{"compound": "HfTi3C2Sb2", "space_group": "P3m1", "method": "DFT-r2SCAN", "reflectivity for light of wavelength 450 nm [%]": 40, "reflectivity for light of wavelength 550 nm [%]": 52, "reflectivity for light of wavelength 633 nm [%]": 58, "reflectivity for light of wavelength 650 nm [%]": 57}
{"compound": "Mg4Pt7Ga6", "space_group": "Im-3m", "method": "DFT-r2SCAN", "reflectivity for light of wavelength 450 nm [%]": 51, "reflectivity for light of wavelength 550 nm [%]": 47, "reflectivity for light of wavelength 633 nm [%]": 54, "reflectivity for light of wavelength 650 nm [%]": 55}
{"compound": "IrTe2", "space_group": "C2/m", "method": "DFT-r2SCAN", "reflectivity for light of wavelength 450 nm [%]": 52, "reflectivity for light of wavelength 550 nm [%]": 50, "reflectivity for light of wavelength 633 nm [%]": 46, "reflectivity for light of wavelength 650 nm [%]": 46}
{"compound": "CaYAgAl", "space_group": "F-43m", "method": "DFT-r2SCAN", "reflectivity for light of wavelength 450 nm [%]": 45, "reflectivity for light of wavelength 550 nm [%]": 42, "reflectivity for light of wavelength 633 nm [%]": 47, "reflectivity for light of wavelength 650 nm [%]": 48}
{"compound": "Sr2Pd3ZnSn4", "space_group": "P-4m2", "method": "DFT-r2SCAN", "reflectivity for light of wavelength 450 nm [%]": 45, "reflectivity for light of wavelength 550 nm [%]": 58, "reflectivity for light of wavelength 633 nm [%]": 61, "reflectivity for light of wavelength 650 nm [%]": 62}
{"compound": "La2Cu2Zn", "space_group": "Cmmm", "method": "DFT-r2SCAN", "reflectivity for light of wavelength 450 nm [%]": 53, "reflectivity for light of wavelength 550 nm [%]": 62, "reflectivity for light of wavelength 633 nm [%]": 66, "reflectivity for light of wavelength 650 nm [%]": 67}
{"compound": "LaIr2GeP", "space_group": "P4/nmm", "method": "DFT-r2SCAN", "reflectivity for light of wavelength 450 nm [%]": 41, "reflectivity for light of wavelength 550 nm [%]": 42, "reflectivity for light of wavelength 633 nm [%]": 47, "reflectivity for light of wavelength 650 nm [%]": 49}
{"compound": "La2Ag3Al5", "space_group": "Ibam", "method": "DFT-r2SCAN", "reflectivity for light of wavelength 450 nm [%]": 52, "reflectivity for light of wavelength 550 nm [%]": 51, "reflectivity for light of wavelength 633 nm [%]": 51, "reflectivity for light of wavelength 650 nm [%]": 50}
{"compound": "Ba4SrNb3O12", "space_group": "Im-3m", "method": "DFT-r2SCAN", "reflectivity for light of wavelength 450 nm [%]": 14, "reflectivity for light of wavelength 550 nm [%]": 13, "reflectivity for light of wavelength 633 nm [%]": 11, "reflectivity for light of wavelength 650 nm [%]": 10}
{"compound": "Ca2Pd2Zn", "space_group": "C2/c", "method": "DFT-r2SCAN", "reflectivity for light of wavelength 450 nm [%]": 44, "reflectivity for light of wavelength 550 nm [%]": 56, "reflectivity for light of wavelength 633 nm [%]": 62, "reflectivity for light of wavelength 650 nm [%]": 62}
{"compound": "CaMgGa", "space_group": "Pnma", "method": "DFT-r2SCAN", "reflectivity for light of wavelength 450 nm [%]": 58, "reflectivity for light of wavelength 550 nm [%]": 63, "reflectivity for light of wavelength 633 nm [%]": 67, "reflectivity for light of wavelength 650 nm [%]": 66}
{"compound": "Ta2Ru3Rh3", "space_group": "Pmmm", "method": "DFT-r2SCAN", "reflectivity for light of wavelength 450 nm [%]": 63, "reflectivity for light of wavelength 550 nm [%]": 58, "reflectivity for light of wavelength 633 nm [%]": 56, "reflectivity for light of wavelength 650 nm [%]": 55}